Simulation summary

Formula  Symmetry  experimental value  Theory  Lattice constant a [Å]  Lattice constant b [Å]  Lattice constant c [Å]  Density [g/cm³]  Mean distance to the nearest neighbour [Å]  Β of the conventional cell [°]
SrSnO3  C2/m  SrSnO3 (perovskite, Pnma): density 6.434 g/cm³ (from unit-cell volume)  HSE06 hybrid DFT  11.33  3.913  6.740  5.687  2.103  96.47